formula, space group, method, modulus of rigidity [GPa], modulus of elasticity [GPa]
Tm4B6O15, "C2/c, No. 15", DFT-r2SCAN, 90, 230
Lu3NiRhIn4, P-6, r²SCAN+rVV10, 44, 115
Ag-Au-Sn compound Ag4Au4Sn, "I4/mmm, No. 139", r²SCAN+rVV10, 24, 68
Al2Te3, Cc, r²SCAN+rVV10, 19, 47
MoN2 (molybdenum nitride), "P-6m2, No. 187", DFT-r2SCAN, 218, 541
BiS2 (bismuth sulfide), "C2/m, No. 12", r²SCAN+D4, 19, 49
TlCrAsO6, "C2, No. 5", r²SCAN+U, 66, 174
Lu3AlN2 (lutetium aluminum nitride), "P6_3/mmc, No. 194", DFT-r2SCAN, 91, 218
SrGe2O5, "C2/c, No. 15", DFT-r2SCAN, 28, 71
Cr2O(PO4), "C2/c, No. 15", r²SCAN+U, 80, 207
Ba7In3O2, Cmmm, DFT-r2SCAN, 18, 45
AsHS2, "Pna2_1, No. 33", DFT-PBEsol, 10, 23
Ca2B6O11, P21/c, DFT-r2SCAN, 64, 157
Dy-Pd-Ga compound Dy2Pd2Ga, "Immm, No. 71", DFT-r2SCAN, 32, 88
Mg3Ge9B36C, "R3m, No. 160", DFT-r2SCAN, 115, 277
Pd-Bi compound PdBi, "P6_3/mmc, No. 194", DFT-r2SCAN, 26, 72
Ag2SiS3, "P2_1/c, No. 14", DFT-r2SCAN, 14, 37
La-Rh-Pd compound La6Rh3Pd, "R3, No. 146", DFT-r2SCAN, 8, 23
Ba2YInSe5 (barium yttrium indium selenide), "Cmc2_1, No. 36", r²SCAN+rVV10, 23, 58
Sr-Ga compound Sr5Ga3, "I4/mcm, No. 140", DFT-r2SCAN, 13, 33
Ba-Au-Zn compound BaAu3Zn2, "P6/mmm, No. 191", DFT-r2SCAN, 27, 73
CsNi4Sb2 (cesium nickel antimonide), "R-3m, No. 166", DFT-r2SCAN, 15, 41
Ca-Ni-Zn compound CaNi3Zn2, "P6/mmm, No. 191", r²SCAN+rVV10, 61, 157
NaPt4Ge2 (sodium platinum germanide), "P4_2/mnm, No. 136", DFT-r2SCAN, 45, 123